Q: What does TASK give for a thin film exposing the (110) face of ordered In<sub>0.5</sub>Ga<sub>0.5</sub>Bi (about 13 Å thick (on the ordered crystal's own axes), with Sb for the outermost Bi) (remark: doubtful)?
A: The mean density of states in a window of roughly ±0.2 eV centred on E<sub>F</sub> is 0.341 states/eV per atom.